Calculated properties

PBEsol predicts that CsLaRu₄As₄ [P4/mmm] has a net moment of 0.00 μB/atom.
r2SCANh predicts that LiMg₅Nb₅O₁₇(SO₄) [P1] (ISPIN = 1) has a calculated band gap of 5.34 eV.